* gaseous BuPO3H2, name: butylphosphonic acid: ωB97M-V//ωB97X-D3(BJ) (remark: more diffuse functions might bind the anion more; the ion is at best metastable) H 1s share of the extra electron's orbital in the relaxed anion 26 %, O 2p share of the extra electron's orbital in the relaxed anion 5 %, share of the extra electron's orbital in the relaxed anion that lies outside the free atoms' occupied shells 62 %, root-mean-square radius of the extra electron's orbital in the relaxed anion 3.1 Å